First-principles data

crystal & case & method & remark & Gibbs energy of activation at 25 °C taken as the largest increase from the reactants or any preceding minimum [kJ mol⁻¹] & log10 of the pseudo-first-order Eyring rate constant per bond in s⁻¹ at 25 °C and 1 mol/L etchant \\
\hline
In-N bond breaking by H$_3$PO$_4$(aq) in InN modeled as an In(OH)$_2$(H$_2$O)-NH$_2$ cluster & 3 further explicit waters, etchant at 1 mol/L, a path on which the metal first binds the new group & ωB97M-V/C-PCM//B3LYP-D4 & this method missed its lab check; the metal has fewer neighbors than in many solids, so may react far more easily than its film; the metal may hold too few waters; ωB97M-V's barriers on metals are below measured ones & 54.9 & 3.2 \\
aqueous-phase H$_3$PO$_4$ attack that cleaves the Y–O bond of the Y-silicate model cluster Y(OH)$_2$(H$_2$O)-OSi(OH)$_3$ & 3 further explicit waters, etchant at 1 mol/L, a path on which the metal first binds the new group & ωB97M-V/C-PCM//B3LYP-D4 & this method missed its lab check; the metal has fewer neighbors than in many solids, so may react far more easily than its film; the metal may hold too few waters; ωB97M-V's barriers on metals are below measured ones; forms with a further bridge, which can be much lower, were left out & 41.1 & 5.6 \\